Simulation summary

1. Cs3RbAg2P2 (Pm), neutral Rb-on-Ag antisite, 32-atom cell: PBE0 theoretical maximum bandgap in the neighbourhood of the Fermi energy 2.050 eV, theoretical E_gap (HOMO-LUMO) 2.050 eV